{"compound": "TiSSe", "space_group": "P3m1", "system": "sheet, 1 layer", "method": "revPBE", "density of electronic states g(E) within roughly 0.2 eV on either side of the Fermi level [states/eV per atom]": 0.254}
{"compound": "monoclinic ordered FeGe0.5Si0.5", "space_group": "P2_1", "system": "(100) facet, thickness t = 13.7 Å", "method": "PBE", "density of electronic states g(E) within roughly 0.2 eV on either side of the Fermi level [states/eV per atom]": 0.918, "degree of spin polarisation around EF [%]": -50.96, "largest atomic spin magnetic moment [μB]": 2.004}